MgPbSn₂Te₄ (P2/m, No. 10), under biaxial strain of +3% in the (001) plane | r²SCAN | d_max from Pb to its first coordination shell: 3.232 Å | lattice strain perpendicular to the (001) planes: -2.888 %
B₄ScV (P6/mmm, No. 191) | PBEsol+DMFT | largest screened d-shell local moment in the paramagnetic phase: 0.104 μB | largest instantaneous d-shell magnetic moment: 1.764 μB | ratio of the quasiparticle effective mass to the band mass: 1.113
Al₄HgIn₃Zn₄ (I4mm, No. 107) | rev-vdW-DF2 (remark: doubtful: it includes the strain energy of another functional's geometry) | enthalpy of formation: 0.1 eV/atom
Hf₃InN₄ (Pm3̄m, No. 221) | PBEsol | polycrystalline longitudinal elastic wave velocity v_l: 5.642 km/s | transverse acoustic velocity v_T in polycrystalline form: 3.079 km/s | θ_D from the mean sound velocity: 448.4 K